Crystal  Symmetry  System  Functional  Remark  IP [eV]
InNbO4  C2/m  (010) slab, top layer InNbO4, then InNbO4, from the bulk band edges  DFT-r2SCAN  -  7.0
Sr2ZrO4  Pbam  (101) surface, ending in O over O and Sr, from the bulk band edges  DFT-r2SCAN  -  4.6
Mg2SiO4  P-3m1  (10-10) slab, top layer O, then 2 Mg, from the bulk band edges  DFT-HSE06  -  6.8
Ba2HfSnO6  Fm-3m  (100) slab, top layer Ba2O2, then HfSnO4, from the bulk band edges  DFT-r2SCAN  -  4.1
NdNiB5O10  P21/c  (10-2) surface, ending in O over Nd, from the bulk band edges  DFT-HSE06  4f levels left out  6.8
Mg2(BO3)F  Pnma  (110) slab, top layer a half-occupied layer of O2F2, then Mg, from the bulk band edges  DFT-r2SCAN  -  6.2
MnSeO3  P21/c  (011) slab, top layer O, then Mn and SeO2, from the bulk band edges  DFT-HSE06  -  6.3
TiV2O4  Fd-3m  (100) slab, top layer a half-occupied layer of V2O4, then Ti, from the bulk band edges  DFT-HSE06  -  5.0
AlPSe3S  P1  (1-11) slab, top layer a half-occupied layer of Se, then S, from the bulk band edges  r2SCAN+rVV10  -  6.9
Ba2ZnSbP  P21/m  (001) surface, ending in Ba over Sb, from the bulk band edges  r2SCAN+rVV10  -  2.3
Cu2BeSnSe4  I-4  (110) surface, ending in Se over CuBe, from the bulk band edges  DFT-HSE06  -  6.2
DyAl3Cl12  P3112  (10-12) slab, top layer Cl, then Cl and 2 Cl, from the bulk band edges  DFT-HSE06  4f levels left out  8.9